{"formula": "La2ScAlO6", "sg": "I4/m, no. 87", "xc": "MACE-MPA-0+D3(BJ) (machine-learned potential)", "lowest zone-centre optic mode frequency (negative when imaginary) [cm-1]": -119.2}
{"formula": "ZrN", "sg": "P-62m, no. 189", "xc": "r2SCAN", "elastic stiffness c33 [GPa]": 455.3, "elastic stiffness c44 [GPa]": 100.6, "Poisson's ratio (Hill)": 0.366, "experimental value": "ZrN (Fm-3m): Poisson's ratio 0.25"}
{"formula": "BaLa2Pt", "sg": "R-3m, no. 166", "xc": "r2SCAN", "N(E) within ~0.2 eV of EF [states/eV per atom]": 1.433, "⟨vF⟩ [10⁵ m/s]": 1.986}
{"formula": "Ta5Al", "sg": "Cmmm, no. 65", "case": "+0.75% [010] uniaxial strain", "xc": "r2SCAN", "N(E) within ~0.2 eV of EF [states/eV per atom]": 0.941, "total energy per atom referenced to zero strain [meV/atom]": 0.457, "σ (uniaxial, tension positive) [GPa]": 1.238}
{"formula": "LiRhSe2", "sg": "P-3m1, no. 164", "case": "pressure: 4 GPa", "xc": "vdW-DF-cx", "G_Hill [GPa]": 44.09, "Hill-averaged Young's modulus [GPa]": 113.4, "elastic stiffness c11 [GPa]": 168.0, "elastic stiffness c12 [GPa]": 76.08, "elastic stiffness c13 [GPa]": 63.17}
{"formula": "Y2Sc3GaN6", "sg": "Pm, no. 6", "xc": "PBEsol", "average volume per atom [Å^3/atom]": 12.0}
{"formula": "BaTaO3", "sg": "P63/mmc", "xc": "HSE06", "calculated bandgap energy [eV]": 0.00}
{"formula": "Mn16SnGe", "sg": "C2/m, no. 12", "case": "+3.6% [010] uniaxial strain", "xc": "HSE06", "remark": "doubtful: the average over energy may be far from the value at the Fermi level itself, and can even change the other way", "N(E) within ~0.4 eV of EF [states/eV per atom]": 0.478}
{"formula": "Zr7PtSi8", "sg": "Cm, no. 8", "xc": "PET-OMAD-S (machine-learned potential)", "average volume per atom [Å^3/atom]": 17.0}
{"formula": "ScAgGe2", "sg": "P4/nmm, no. 129", "xc": "r2SCAN", "N(E) within ~0.2 eV of EF [states/eV per atom]": 0.438, "G_Hill [GPa]": 45.11, "Hill-averaged Young's modulus [GPa]": 116.1, "elastic stiffness c11 [GPa]": 143.0, "elastic stiffness c12 [GPa]": 82.69, "elastic stiffness c13 [GPa]": 60.78}
{"formula": "Pt2NiAgCo8", "sg": "P2/m, no. 10", "xc": "PBEsol", "net magnetization [Bohr magnetons per atom]": 1.25}
{"formula": "Ti2ZrSe2Te4", "sg": "P3m1, no. 156", "case": "ε_biax = +1.6% in the (0001) plane, all other strains zero", "xc": "LDA", "N(E) within ~0.2 eV of EF [states/eV per atom]": 0.800}
{"formula": "Nb3TeBr7", "sg": "P3m1, no. 156", "case": "in the unit cell of Nb3TeI7", "xc": "RS-DDH", "calculated bandgap energy [eV]": 1.71}
{"formula": "GaAl4PAs4", "sg": "R3m, no. 160", "case": "+1.12% shear, axes [1-100] and [11-20]", "xc": "r2SCAN", "reciprocal of the direction-averaged inverse hole effective mass [m0]": 0.271, "total energy per atom referenced to zero strain [meV/atom]": 0.445, "shear stress τ [GPa]": 0.571}
{"formula": "Sn3SiS4Se4", "sg": "P2/m, no. 10", "case": "+0.75% equibiaxial strain in (100)", "xc": "HSE06+D3", "d_max from S to its first coordination shell [Å]": 2.576, "ε⊥ (normal to the (100) plane) [%]": -0.569}
{"formula": "Hf4WN4", "sg": "I4/m", "xc": "TPSS", "N(E) within ~0.2 eV of EF [states/eV per atom]": 0.176}